First-principles data

an isolated pair of neutral Zn and Nb atoms, lowest electronic state found, positive if the Nb end is positive by scalar-relativistic r²SCAN → dipole moment (0.3 Å apart) -0.33 D, dipole moment (0.35 Å apart) -0.88 D, dipole moment (0.4 Å apart) -0.20 D, dipole moment (0.45 Å apart) 4.34 D, dipole moment (0.5 Å apart) 3.58 D, dipole moment (0.6 Å apart) 3.87 D
gaseous Ga(NMe3), name: (trimethylamine)gallium by ωB97M-V without VV10//ωB97X-D3(BJ) → dipole moment 4.01 D
an isolated pair of neutral C and Nb atoms, lowest electronic state found, positive if the Nb end is positive by scalar-relativistic r²SCAN → dipole moment (0.125 Å apart) 1.12 D, dipole moment (0.15 Å apart) 0.98 D, dipole moment (0.2 Å apart) 0.96 D, dipole moment (0.25 Å apart) 0.41 D, dipole moment (0.3 Å apart) 0.46 D, dipole moment (0.35 Å apart) 0.50 D
gaseous ZrS, name: zirconium monosulfide by ωB97M-V without VV10//ωB97X-D3(BJ) (remark: a ground state's spin is unsure; spin-contaminated) → dipole moment 4.78 D
gaseous Co(C6H12N3S2)3 (C6H12N3S2 has SMILES CN(C)C(=S)N=C([S-])N(C)C), from the crystal with space group Pca21, 4 formula units per primitive cell by rev-vdW-DF2 → dipole moment 3.31 D, mean Co-S bond length 2.240 Å
gaseous Al(CH2SiH2CH2SiH2CH3)(CH3)2 by ωB97X-D3(BJ) → dipole moment 1.85 D
gaseous ReI2 by PBE0-D3(BJ) → dipole moment 0.00 D, HOMO energy -6.85 eV, calculated HOMO-LUMO gap 3.27 eV, zero-point energy 2.7 kJ/mol, standard entropy at 298 K 337 J/(mol K), harmonic wavenumber of the strongest infrared band 231 cm-1
gaseous In(iPrCp) by PBE0-D3(BJ) → dipole moment 0.72 D, HOMO energy -6.31 eV, calculated HOMO-LUMO gap 5.67 eV, zero-point energy 439.1 kJ/mol, standard entropy at 298 K 414 J/(mol K), harmonic wavenumber of the strongest infrared band 787 cm-1
B + Hg system (two neutral atoms in free space), lowest electronic state found, positive when Hg carries the partial positive charge by scalar-relativistic r²SCAN → dipole moment (0.5 Å apart) -0.38 D, dipole moment (0.6 Å apart) -1.51 D, dipole moment (0.7 Å apart) -2.11 D, dipole moment (0.8 Å apart) -1.20 D, dipole moment (0.9 Å apart) -0.59 D, dipole moment (1 Å apart) -0.05 D
gaseous TaOBr2, name: dibromooxotantalum by ωB97M-V without VV10//ωB97X-D3(BJ) → dipole moment 1.83 D
gaseous TaH((CH3)3CN)(N(CH3)2)2 by ωB97X-D3(BJ) → dipole moment 2.71 D
gaseous ZnEt2(OMe2) by PBE0-D3(BJ) → dipole moment 2.57 D, HOMO energy -6.14 eV, calculated HOMO-LUMO gap 5.84 eV, zero-point energy 551.4 kJ/mol, standard entropy at 298 K 487 J/(mol K), harmonic wavenumber of the strongest infrared band 3019 cm-1
Ru + Cs system (two neutral atoms in free space), lowest electronic state found, positive when Cs carries the partial positive charge by scalar-relativistic r²SCAN → dipole moment (0.35 Å apart) -4.51 D, dipole moment (0.4 Å apart) -4.33 D, dipole moment (0.45 Å apart) -4.43 D, dipole moment (0.5 Å apart) -3.62 D, dipole moment (0.6 Å apart) 2.89 D, dipole moment (0.7 Å apart) 0.86 D
gaseous SiCl3(dmp), dmp: 3-dimethylaminopropyl by PBE0-D3(BJ) → dipole moment 3.60 D, HOMO energy -6.71 eV, calculated HOMO-LUMO gap 6.34 eV, zero-point energy 458.3 kJ/mol, standard entropy at 298 K 475 J/(mol K), harmonic wavenumber of the strongest infrared band 2963 cm-1
gaseous PdO, name: palladium monoxide by ωB97M-V without VV10//ωB97X-D3(BJ) → dipole moment 4.31 D
gaseous InH2(hmds), hmds: bis(trimethylsilyl)amido by PBE0-D3(BJ) → dipole moment 0.37 D, HOMO energy -6.75 eV, calculated HOMO-LUMO gap 5.33 eV, zero-point energy 631.1 kJ/mol, standard entropy at 298 K 579 J/(mol K), harmonic wavenumber of the strongest infrared band 980 cm-1
gaseous RhBr3 by PBE0-D3(BJ) (remark: a ground state's spin is unsure) → dipole moment 1.39 D, HOMO energy -7.71 eV, calculated HOMO-LUMO gap 3.13 eV, zero-point energy 6.5 kJ/mol, standard entropy at 298 K 364 J/(mol K), harmonic wavenumber of the strongest infrared band 316 cm-1
gaseous thiophene by ωB97M-V without VV10//ωB97X-D3(BJ) → dipole moment 0.45 D
gaseous PH2(NEt2), name: (diethylamino)phosphine by ωB97M-V without VV10//ωB97X-D3(BJ) → dipole moment 1.42 D
gaseous MnCl2 by PBE0-D3(BJ) → dipole moment 0.00 D, HOMO energy -8.53 eV, calculated HOMO-LUMO gap 5.59 eV, zero-point energy 5.9 kJ/mol, standard entropy at 298 K 292 J/(mol K), harmonic wavenumber of the strongest infrared band 489 cm-1
an isolated pair of neutral Se and Xe atoms, lowest electronic state found, positive if the Xe end is positive by scalar-relativistic r²SCAN → dipole moment (0.7 Å apart) -0.81 D, dipole moment (0.8 Å apart) -0.37 D, dipole moment (0.9 Å apart) 0.23 D, dipole moment (1 Å apart) 0.58 D, dipole moment (1.1 Å apart) 0.71 D, dipole moment (1.2 Å apart) 0.81 D
gaseous Mo(CO)5(NMe3) by PBE0-D3(BJ) → dipole moment 6.16 D, HOMO energy -6.30 eV, calculated HOMO-LUMO gap 4.49 eV, zero-point energy 434.4 kJ/mol, standard entropy at 298 K 571 J/(mol K), harmonic wavenumber of the strongest infrared band 2049 cm-1
gaseous GeCl4(NMe3) by PBE0-D3(BJ) → dipole moment 6.13 D, HOMO energy -8.29 eV, calculated HOMO-LUMO gap 5.85 eV, zero-point energy 340.9 kJ/mol, standard entropy at 298 K 467 J/(mol K), harmonic wavenumber of the strongest infrared band 419 cm-1
gaseous SeHEt, name: ethylhydridoselenium by ωB97M-V without VV10//ωB97X-D3(BJ) → dipole moment 1.48 D